DFT results

crystal; symmetry; system; functional; remark; result; experimental value
ScGaO₃; C2/m, No. 12; temperature: 300; Boltzmann equation in the hybrid HSE06; -; "directionally averaged HSE06 κL at 300 K 22.47 W m⁻¹ K⁻¹; smallest principal value of the HSE06 BTE lattice thermal conductivity tensor at 300 K 15.54 W m⁻¹ K⁻¹; ratio of maximum to minimum directional lattice thermal conductivity at 300 K from the Boltzmann transport equation with HSE06 2.13; average phonon broadening relative to mode frequency at 300 K from the BTE with the HSE06 hybrid functional 1.01 %; off-diagonal share of the lattice thermal conductivity at 300 K in an HSE06 BTE calculation 1.38 %"; -
Ba₂HfTiO₆; Fm-3m, No. 225; temperature: 300; Boltzmann equation in the hybrid HSE06; -; "directionally averaged HSE06 κL at 300 K 6.58 W m⁻¹ K⁻¹; smallest principal value of the HSE06 BTE lattice thermal conductivity tensor at 300 K 6.58 W m⁻¹ K⁻¹; ratio of maximum to minimum directional lattice thermal conductivity at 300 K from the Boltzmann transport equation with HSE06 1.00; mean relative phonon linewidth at 300 K (HSE06) 2.5 %; off-diagonal share of the lattice thermal conductivity at 300 K in an HSE06 BTE calculation 6.67 %"; -
LaCoN₃; P2₁/c, No. 14; temperature: 300; Boltzmann equation in the hybrid HSE06; without scattering by spins; "directionally averaged HSE06 κL at 300 K 2.83 W m⁻¹ K⁻¹; smallest principal value of the HSE06 BTE lattice thermal conductivity tensor at 300 K 2.17 W m⁻¹ K⁻¹; ratio of maximum to minimum directional lattice thermal conductivity at 300 K from the Boltzmann transport equation with HSE06 1.91"; -
MnFeGaO4; Imma; temperature: 300; Boltzmann equation in the hybrid HSE06; without scattering by spins; "directionally averaged HSE06 κL at 300 K 16.25 W m⁻¹ K⁻¹; smallest principal value of the HSE06 BTE lattice thermal conductivity tensor at 300 K 15.95 W m⁻¹ K⁻¹; ratio of maximum to minimum directional lattice thermal conductivity at 300 K from the Boltzmann transport equation with HSE06 1.04"; -
α-rhombohedral boron; -; temperature: 300; Boltzmann equation in the hybrid HSE06; -; "directionally averaged HSE06 κL at 300 K 137.15 W m⁻¹ K⁻¹; smallest principal value of the HSE06 BTE lattice thermal conductivity tensor at 300 K 107.80 W m⁻¹ K⁻¹; ratio of maximum to minimum directional lattice thermal conductivity at 300 K from the Boltzmann transport equation with HSE06 1.82; average phonon broadening relative to mode frequency at 300 K from the BTE with the HSE06 hybrid functional 0.19 %; off-diagonal share of the lattice thermal conductivity at 300 K in an HSE06 BTE calculation 0.27 %"; B (β-B, R-3m): thermal conductivity 27 W/(m K)
CaBeO₂; P2₁2₁2₁, No. 19; temperature: 300; Boltzmann equation in the hybrid HSE06; -; "directionally averaged HSE06 κL at 300 K 4.8 W m⁻¹ K⁻¹; smallest principal value of the HSE06 BTE lattice thermal conductivity tensor at 300 K 4.53 W m⁻¹ K⁻¹; ratio of maximum to minimum directional lattice thermal conductivity at 300 K from the Boltzmann transport equation with HSE06 1.14; average phonon broadening relative to mode frequency at 300 K from the BTE with the HSE06 hybrid functional 2.60 %; off-diagonal share of the lattice thermal conductivity at 300 K in an HSE06 BTE calculation 14.00 %"; -
GeV₃O₉; P42₁2, No. 90; temperature: 300; Boltzmann equation in the hybrid HSE06; without scattering by spins; "directionally averaged HSE06 κL at 300 K 3.3 W m⁻¹ K⁻¹; smallest principal value of the HSE06 BTE lattice thermal conductivity tensor at 300 K 3.18 W m⁻¹ K⁻¹; ratio of maximum to minimum directional lattice thermal conductivity at 300 K from the Boltzmann transport equation with HSE06 1.10"; -
Ca2MnTiO6; P21/c; temperature: 300; Boltzmann equation in the hybrid HSE06; without scattering by spins; "directionally averaged HSE06 κL at 300 K 5.78 W m⁻¹ K⁻¹; smallest principal value of the HSE06 BTE lattice thermal conductivity tensor at 300 K 5.29 W m⁻¹ K⁻¹; ratio of maximum to minimum directional lattice thermal conductivity at 300 K from the Boltzmann transport equation with HSE06 1.16"; -
aluminum arsenite (AlAsO₃); Pnma, No. 62; temperature: 300; Boltzmann equation in the hybrid HSE06; -; "directionally averaged HSE06 κL at 300 K 4.99 W m⁻¹ K⁻¹; smallest principal value of the HSE06 BTE lattice thermal conductivity tensor at 300 K 4.49 W m⁻¹ K⁻¹; ratio of maximum to minimum directional lattice thermal conductivity at 300 K from the Boltzmann transport equation with HSE06 1.19; average phonon broadening relative to mode frequency at 300 K from the BTE with the HSE06 hybrid functional 3.30 %; off-diagonal share of the lattice thermal conductivity at 300 K in an HSE06 BTE calculation 13.00 %"; -
Y2GeP; C2/m; temperature: 300; Boltzmann equation in the hybrid HSE06; "without scattering by electrons; metallic, and in good metals electrons carry most of the heat; the lattice part leaves out scattering by electrons, so may be too high"; "directionally averaged HSE06 κL at 300 K 6.22 W m⁻¹ K⁻¹; smallest principal value of the HSE06 BTE lattice thermal conductivity tensor at 300 K 5.68 W m⁻¹ K⁻¹; ratio of maximum to minimum directional lattice thermal conductivity at 300 K from the Boltzmann transport equation with HSE06 1.23"; -
Ga₂AlN₃; Cmc2₁, No. 36; temperature: 300; Boltzmann equation in the hybrid HSE06; -; "directionally averaged HSE06 κL at 300 K 120.6 W m⁻¹ K⁻¹; smallest principal value of the HSE06 BTE lattice thermal conductivity tensor at 300 K 114.99 W m⁻¹ K⁻¹; ratio of maximum to minimum directional lattice thermal conductivity at 300 K from the Boltzmann transport equation with HSE06 1.09; average phonon broadening relative to mode frequency at 300 K from the BTE with the HSE06 hybrid functional 0.32 %; off-diagonal share of the lattice thermal conductivity at 300 K in an HSE06 BTE calculation 0.10 %"; -
ZnAlSbTe; Pmn2₁, No. 31; temperature: 300; Boltzmann equation in the hybrid HSE06; -; "directionally averaged HSE06 κL at 300 K 14.01 W m⁻¹ K⁻¹; smallest principal value of the HSE06 BTE lattice thermal conductivity tensor at 300 K 13.43 W m⁻¹ K⁻¹; ratio of maximum to minimum directional lattice thermal conductivity at 300 K from the Boltzmann transport equation with HSE06 1.12; average phonon broadening relative to mode frequency at 300 K from the BTE with the HSE06 hybrid functional 0.73 %; off-diagonal share of the lattice thermal conductivity at 300 K in an HSE06 BTE calculation 0.33 %"; -